ordered Mg0.5Hg0.5O (C2/c) by r²SCAN => bulk modulus 103 GPa
CsNaZrCl6 (P-31c) by r2SCAN+rVV10 shifted to the HSE06 gap => refractive index at long wavelengths 1.65, electronic permittivity 2.74, refractive index at 589 nm 1.69, birefringence at long wavelengths 0.006, birefringence at 589 nm 0.006, Abbe number 29
F6InV (Fm-3m) by r2SCAN+U shifted to the HSE06 gap => refractive index at long wavelengths 1.43, electronic permittivity 2.04, refractive index at 589 nm 1.44, Abbe number 66, onset of direct absorption at 1 per μm 3.85 eV, theoretical onset above band gap 0.18 eV
Ag2PrSi2 (I4/mmm) by r²SCAN => interband ε2 (0.5 eV) 20, interband ε2 (0.75 eV) 28, interband ε2 (1 eV) 24, interband ε2 (1.25 eV) 22, interband ε2 (1.5 eV) 22, interband ε2 (2 eV) 14
BaZnAsF (P4/nmm) by r2SCAN shifted to the HSE06 gap => theoretical onset above band gap 1.57 eV, onset of direct absorption at 10 per μm 3.02 eV, direct absorption at 589 nm 0.26 per μm, efficiency of an ideal solar cell 0.5 μm thick by direct absorption 5.2 %
LiNbO3 (P4mm) by r²SCAN => bulk over shear modulus 1.89, longitudinal sound speed 6.99 km/s, transverse sound speed 3.90 km/s, mean sound speed 4.34 km/s, Debye temperature 556 K, minimum lattice thermal conductivity 1.5 W/(m K); vs experiment: LiNbO3 (R3c): longitudinal speed of sound = 6570 m/s, transverse speed of sound = 3.57 km/s, Debye temperature = 503 K
B5CoO10Sm (P2_1/c) by r2SCAN+U => field gradient Vzz (Co) 7.71 ×10²¹ V/m², field gradient's asymmetry (Co) 0.79, quadrupole coupling size (Co) 78.3 MHz, highest NQR line (Co) 15.7 MHz
CaNi5Ge2 (Immm) by r²SCAN => elastic constant (C44) 43.9 GPa, elastic constant (C55) 97.4 GPa, elastic constant (C66) 62.0 GPa
C2Hf4SnZn (P-6m2) by r²SCAN => energy of formation -0.73 eV/atom
Ca2GaGe (Amm2) by r²SCAN => nearest neighbours (Ga–Ge) 2.59 Å, nearest neighbours (Ca–Ge) 3.12 Å, nearest neighbours (Ca–Ga) 3.13 Å
Au3GaZn4 (P4/mmm) by r²SCAN => states at the Fermi level per eV per atom of its element (Au 5d) 0.063, states at the Fermi level per eV per atom of its element (Zn 3d) 0.008, states at the Fermi level per eV per atom of its element (Ga 4s) 0.12, states at the Fermi level per eV per atom of its element (Ga 4p) 0.40
MnFeNb4O12 (P21) by r2SCAN+U => mean electron mass 14.00 m_e